ScInTa2O8 [P2, No. 3] by r2SCAN meta-GGA => calculated band gap 4.18 eV